crystal, space group, system, lab value, method, ionization energy [eV]
GaSbTe, Pnma, (001) surface, -, r²SCAN+rVV10, 5.4
Ag2HgSnTe4, I-42m, (001) surface, -, DFT (r2SCAN), 5.1
OsSbSe (010) surface, P2_1/c, -, -, r²SCAN+rVV10, 5.0
sulvanite Cu3NbSe4 (100) surface, -, -, -, DFT (r2SCAN), 4.7
SbSeBr, Pnma, (101) surface, -, r²SCAN+rVV10, 6.0
ZnRh2O4, Fd-3m, (111) surface, -, r²SCAN+rVV10, 4.2
KCuTe (potassium copper telluride), P6_3/mmc, (11-24) facet, -, DFT (r2SCAN), 3.6
G-La2Si2O7 (10-2) surface, P2_1/c, -, -, DFT (r2SCAN), 5.2
Li4TiO4, Cmcm, (110) surface, -, DFT (r2SCAN), 5.4
BaHfN2 (barium hafnium nitride), P4/nmm, (001) facet, -, DFT (r2SCAN), 2.1
CuBe2GaSe4, I-42m, (102) surface, -, r²SCAN+rVV10, 5.2
Rb2Ge2S5 (100) surface, C2/c, -, -, DFT (r2SCAN), 5.7
LaAsTe (111) surface, Pnma, -, -, r²SCAN+rVV10, 4.2
layered perovskite Sr2Nb2O7 (010) surface, Cmc2_1, -, -, DFT (r2SCAN), 6.8
CdGaSbTe (11-20) surface, R3m, -, -, DFT (r2SCAN), 5.1
Ca2GeO4 (130) surface, Cmc2_1, -, -, DFT (r2SCAN), 4.7
KBrF4 (100) surface, I4/mcm, -, -, r²SCAN+rVV10, 7.5
MnTi2S6, P-3m1, (0001) surface, -, DFT (r2SCAN), 6.1
NaCl-type SrTe (100) surface, -, -, -, r²SCAN+rVV10, 4.7
RbAlS3, Cc, (010) surface, -, DFT (r2SCAN), 4.7
In2GeTe, I-42d, (110) surface, -, r²SCAN+rVV10, 4.8
β-quartz SiO2 (11-20) surface, -, -, SiO2 (amorphous): ionisation energy 9.4 eV, DFT (r2SCAN), 8.1
chalcopyrite CaGeN2 (110) surface, -, -, -, r²SCAN+rVV10, 4.6
Al2TeS2 (110) surface, I4_1md, -, -, DFT (r2SCAN), 5.6